Sr4Ir4Ga2SiGe in No. 107, [100] axis strained uniaxially by -1.2% by PET-OMAD-S (machine-learned potential) → total energy per atom referenced to zero strain 1.278 meV per atom, longitudinal stress in uniaxial tension (+) or compression (−) -1.589 GPa